A15 niobium-tin, point defect Zr_Nb, with 8.33% zirconium | DFT (PBEsol) (remark: doubtful: the average over energy may be far from the value at the Fermi level itself, and can even change the other way) | density of electronic states g(E) within roughly 0.4 eV on either side of the Fermi level 1.178 states/eV per atom
BiSbSTe2 [#160], isolated sheet, 2 ML | r2SCAN+rVV10 (remark: doubtful) | IP 5.11 eV
NbTaCN [#119] | r2SCAN meta-GGA | calculated band gap E_g 0.00 eV
LiC6 [#65], point defect B_C, 1 in every 24 substituted | DFT (PBE) | substitutional energy -0.78 eV
delta-Ni2Al3 | PBE+D2 (remark: doubtful: it includes the strain energy of another functional's geometry) | E_form -0.57 eV per atom; vs lab value: formation enthalpy -282.4 kJ/mol (hexagonal, 298 K)
(111) In3La surface [#221], 5.5 Å slab | DFT (PBE) | mean nearest-neighbor separation 3.104 Å | z_max − z_min of the slab's atomic positions 2.878 Å | separation of the closest pair of atoms 3.058 Å
β-AlGaO3 [#12], point defect Pb_Ga, with 25% lead | DFT (PBEsol) (remark: doubtful: the moment doesn't fit the electron count, so bands are partly filled on this k-mesh) | net μ_spin per cell 0.695 μB | maximum local spin moment 0.140 μB
As4Se3S3, isolated sheet | r2SCAN meta-GGA (remark: doubtful: it includes the strain energy of another functional's geometry) | mixing enthalpy ΔH_mix with respect to As2Se3 and As2S3 in the same 2D structure 1.806 meV atom⁻¹
ε-iron monosilicide, point defect Va_Si⁰, 32 atoms/cell | DFT (PBEsol) | mean outward displacement of first-shell atoms from the defect site -0.036 Å | maximum displacement of a host atom from its unrelaxed position 0.088 Å
TiO2 [Pnma], (001) surface, 13.6 Å film | DFT (PBE) | E_vac − E_CBM 4.11 eV; vs lab value: TiO2 (rutile, P42/mnm): electron affinity 4 eV (single crystal, derived from Au barrier height, assuming effective mass 9 m0, Au Schottky barrier)
6R-calcium disilicide [#166], point defect C_i⁰, Ca-rich limit, 24-atom supercell | SevenNet-l3i5 (machine-learned potential) | formation enthalpy 1.72 eV
Cd6SSe5 [#8], point defect Va_Se⁰ (site 2 of 5), 24-atom supercell, referenced to the pure elements | PBEsol+D3(BJ) (remark: doubtful: it includes the strain energy of another functional's geometry) | formation enthalpy 3.60 eV